Computed values

## 4H-SiC (#186), vanadium at the carbon position, 4H structure, vanadium shifted off the quasicubic carbon site to an interstitial-like position next to the vacancy, 1×10²⁰ defects per cm³ in the +3 charge state, ignoring scattering by free carriers
HSE06 (partly with r2SCAN force constants) + T-matrix and Boltzmann transport results
remark: the same calculation in r2SCAN missed its lab check on dopants that give free carriers; the defect's scattering is probably a little low; from a small supercell, whose images affect the defect strongly
lattice thermal conductivity at 300 K (perpendicular to c): 157 W/(m K)
lattice thermal conductivity at 300 K (along c): 146 W/(m K)

## RhF<sub>2</sub>* + H* → RhF* + HF* on Rh(111)
optB88-vdW//rev-vdW-DF2 results
remark: the same calculation in rev-vdW-DF2 missed its lab check; the saddle is only one stage's, and another may be higher; DFT didn't follow the whole path
activation barrier from the separately adsorbed reactants: 0.92 eV

## bromellite (BeO), Co<sub>i</sub> defect, μ<sub>i</sub> = μ<sub>i</sub>(pure element) for every species
HSE06 results
remark: a lower state may be missing; the guest may have taken a host atom's site; a hybrid suits this metal reservoir poorly; not checked against measurements
formation energy with Fermi level at valence band top (charge +2): -0.92 eV

## single gas-phase pair of neutral Pt and Pb atoms, lowest-energy electronic solution found, vs. two non-interacting atoms
scalar-relativistic MP2 results
remark: not checked against measurements; lacks spin-orbit coupling, which matters here
interaction energy (1.2 Å apart): 160.4 eV
interaction energy (1.3 Å apart): 103.6 eV
interaction energy (1.4 Å apart): 66.43 eV
interaction energy (1.5 Å apart): 41.18 eV
interaction energy (1.6 Å apart): 24.20 eV
interaction energy (1.8 Å apart): 5.882 eV

## SiMe3(NMe2) adsorbed on W(110), with half a layer of O in threefold hollows (2×1), 0.88 intact molecules per nm²
vdW-DF2 results
remark: not checked against measurements
adsorption energy (negative if bound): -0.69 eV

## Cu(111) with 1.1 Cl per nm² on its terrace, etch step *CuCl + *Cl → CuCl2(g) (the Cu is an adatom, and takes Cl from the terrace), 0.88 nm² cell
r2SCAN+rVV10 results
remark: the open-shell product is less sure
zero-point correction to the reaction energy (to the separated products): -0.02 eV

## gas-phase cleavage of the parent ion RuHF⁺ into the fragment ion RuF⁺ and atomic H
ωB97M-V//ωB97X-D3(BJ) results
remark: not checked against measurements
dissociation energy at 0 K: 1.97 eV

## aqueous-phase scission of the indium–oxygen bond in In(OH)<sub>2</sub>(H<sub>2</sub>O)-OIn(OH)<sub>2</sub>(H<sub>2</sub>O) (a molecular model for In<sub>2</sub>O<sub>3</sub>) by HBr, 1 M pre-complexed etchant, +3 explicit H2O, new metal-ligand bond forms first
PBE0-D3(BJ)/SMD//B3LYP-D4 results
remark: this method missed its lab check; includes the metal's uptake of water; the metal may hold too few waters; forms with a further bridge, which can be much lower, were left out
Gibbs energy of the reactant complex relative to the separated reactants (25 °C): -76.6 kJ/mol
Gibbs energy of the first transition state relative to the separated reactants (In-Br forms, 25 °C): -67.9 kJ/mol
Gibbs energy of the second transition state relative to the separated reactants (In-O breaks, 25 °C): -77.9 kJ/mol
Gibbs energy of the product complex relative to the separated reactants (25 °C): -86.8 kJ/mol

## anatase TiO<sub>2</sub>:Ga,Sb (4 Ga and 4 Sb at Ti sites, 8-formula-unit cell), stress-free, lowest-energy arrangement identified
r2SCAN+rVV10 results
remark: this method missed its lab check; these methods wrongly put other TiO2 phases below rutile
energy relative to the rutile phase: 273.4 meV per formula unit

## a proton bound to O at the 180° domain wall on (21-30) in wurtzite ZnO, an IDB* with a kink every 2½ cells, whose step moves those kinks, charge +1, one defect per 89 Å² of wall
r2SCAN+rVV10 results
remark: not checked against measurements; the defect partly reverses its neighbours; uncorrected for its images' field, which can attract the wall
barrier for the wall to step through the defect (easier direction): 0.601 eV
barrier for the wall to step through the defect (harder direction): 0.602 eV
highest overall climb for the wall to pass the defect (easier direction): 0.906 eV
highest overall climb for the wall to pass the defect (harder direction): 0.948 eV

## a-InGaO (In:Ga = 2:1), Ga atom (bonded to 4 O; 3.76 Å from the defect) at interstitial H (charge +1; as a hydroxyl; nearest metals Ga at 2.4 Å, In at 2.7 Å, Ga at 2.8 Å, Ga at 3.0 Å and In at 3.2 Å)
r2SCAN results
remark: not checked against measurements; a learned potential made the glass; without the cell's charged background, about 0.2 eV higher per unit of positive charge; with the core hole its sign may differ
initial-state Ga 1s binding-energy shift (relative to its element's mean in the defect-free film): -0.09 eV
initial-state Ga 1s binding-energy shift (relative to the same atom without the defect): 0.03 eV

## amorphous HfO2 with 6.7 OH per nm², tetrakis(dimethylamido)hafnium adsorbed on a full inhibitor layer of pyrrole (bound by pyrrole + OH* → C4H4N* + H2O; 3.3 per nm²), 1.19 nm² cell, gas at 10 Pa
transition-state theory on ωB97M-V//r2SCAN+rVV10 results
remark: not checked against measurements; one patch of a glass that a learned potential made; with estimated vibrations
log10 of the equilibrium fractional coverage by the intact molecule, ignoring reactions (250 °C): -5.2